At the SevenNet-l3i5 (machine-learned potential) level, In$_{5}$Br$_{4}$I (C2/m) (under +2.4% shear between [001] and [010]) shows an energy relative to the unstrained cell of 0.505 meV/atom and a shear stress of 0.170 GPa.
At the PET-OMat-S (machine-learned potential) level, Ti$_{6}$MoFe (I4/mmm) (+2.25% strain along the [001] axis, no transverse cell relaxation) shows an energy relative to the unstrained cell of 4.396 meV/atom and a uniaxial stress, positive in tension of 3.861 GPa.
At the PBEsol+D3(BJ) level, Ga$_{3}$AlPAs$_{3}$ (Pmm2) (under uniaxial strain of +1.5% in the [100] direction) shows an energy relative to the unstrained cell of 1.739 meV/atom and a uniaxial stress, positive in tension of 1.703 GPa.
According to GFN1-xTB (tight binding), Bi$_{8}$Te$_{3}$ (R$\bar{3}$m) (under uniaxial strain of -1% in the [0001] direction) has an energy relative to the unstrained cell of 0.339 meV/atom and a uniaxial stress, positive in tension of -0.335 GPa.
At the r²SCAN level, CoPdNi2Si4 (Pm) (+3% biaxial strain in the (001) plane) (remark: doubtful) shows an energy relative to the unstrained cell of 19.89 meV/atom.
According to GGA-PBEsol, alpha-Ga2O3 (R-3c) (+1.2% biaxial strain in the (10-10) plane) has an energy relative to the unstrained cell of 2.923 meV/atom and a mean in-plane stress, positive in tension of 4.230 GPa.
According to MACE-MPA-0 (machine-learned potential), moganite (silica) (-1.6% biaxial strain parallel to (010)) has an energy relative to the unstrained cell of 1.810 meV/atom and a mean in-plane stress, positive in tension of -1.334 GPa.
At the PET-OMAD-S+D3(BJ) (machine-learned potential) level, M'-type yttrium tantalate (under +2.4% shear between [010] and [001]) shows an energy relative to the unstrained cell of 1.307 meV/atom and a shear stress of 1.472 GPa.